DFT results

GGA-PBEsol run on IrAl3 in Pnma, Ge substituting for Al (site 1 of 2), 1 in 24 finished: D(E) averaged from about 0.4 eV below to about 0.4 eV above E_F = 0.277 states/eV per atom
optB88-vdW run on monoclinic MnAuSe4 in No. 10, Br-on-Se substitution (next to 2 Au and 1 Mn), 6.25% Br finished: D(E) averaged from about 0.4 eV below to about 0.4 eV above E_F = 0.430 states/eV per atom, DOS spin polarization near E_F = -43.52 %, net spin magnetic moment per cell = 7.343 μB, largest single-site spin moment (m_max) = 2.194 μB
GGA-PBEsol run on rhombohedral Pt3Cu4 in No. 146, neutral Cu vacancy (site 1 of 2), 28-atom cell finished: D(E) averaged from about 0.4 eV below to about 0.4 eV above E_F = 0.770 states/eV per atom
HISS run on tetragonal Ba2Ag3GaAl4 in No. 115, Cu-on-Ag substitution (5-fold site), 6.67% Cu finished: D(E) averaged from about 0.4 eV below to about 0.4 eV above E_F = 0.457 states/eV per atom
r²SCAN+rVV10 run on tetragonal CuCo2Te4 in No. 141, neutral Cu interstitial, 28-atom cell finished: D(E) averaged from about 0.4 eV below to about 0.4 eV above E_F = 0.327 states/eV per atom
vdW-DF3-opt2 run on orthorhombic molybdenum diphosphide in No. 36 finished: D(E) averaged from about 0.4 eV below to about 0.4 eV above E_F = 0.181 states/eV per atom
r²SCAN+D3(BJ) run on tetragonal Hf3Te2 in No. 139, S-on-Te substitution, 5.56% S finished: D(E) averaged from about 0.4 eV below to about 0.4 eV above E_F = 0.486 states/eV per atom
HSE run on Ni2AgCuIn8 in P422 finished: D(E) averaged from about 0.4 eV below to about 0.4 eV above E_F = 0.363 states/eV per atom
MS0 run on trigonal HfZr4TiN6 in No. 156, neutral N vacancy (site 6 of 6), 36-atom cell finished: D(E) averaged from about 0.4 eV below to about 0.4 eV above E_F = 0.344 states/eV per atom
r²SCAN+SOC run on tetragonal Zr2Rh2Ag in No. 127, Nb-on-Zr substitution, 1 in 12 finished: D(E) averaged from about 0.4 eV below to about 0.4 eV above E_F = 0.645 states/eV per atom
DFT-LDA run on rhombohedral Mg4Au2Zn in No. 166, Sn-on-Zn substitution, 1 in 7 finished: D(E) averaged from about 0.4 eV below to about 0.4 eV above E_F = 0.302 states/eV per atom
PBEsol+SOC run on Pd in Fm-3m finished: D(E) averaged from about 0.4 eV below to about 0.4 eV above E_F = 1.807 states/eV per atom